{"formula": "monoclinic As1 Ga2 In3 P4", "sg": "#8", "case": "silicon substituting for phosphorus (site 2 of 4), substitution level 1/12", "xc": "PET-OMat-S (machine-learned potential)", "substitution energy [eV]": 1.24}
{"formula": "tetragonal ZrO₂", "case": "(100) face, thickness t = 9.0 Å", "measured": "ZrO2 (tetragonal, P42/nmc): mean surface energy 0.9 J/m² (nanostructure, surface enthalpy, nanocrystalline samples, area from XRD crystallite size, oxide melt solution calorimetry)", "xc": "LDA", "remark": "doubtful: it includes the strain energy of another functional's geometry", "surface energy [J/m2]": 1.74}
{"formula": "monoclinic ordered W₀.₅Mo₀.₅Si₂", "sg": "#11", "case": "arsenic substituting for silicon (next to 2 Mo, 5 Si and 3 W), substitution level 1/16", "xc": "PET-OMAD-S (machine-learned potential)", "substitution energy [eV]": 1.02}
{"formula": "PtCdPb", "case": "(110) film, about 9 Å thick, with Hg for the outermost Cd", "xc": "revPBE", "remark": "doubtful", "density of states within about 0.2 eV of the Fermi level [states/eV per atom]": 0.487}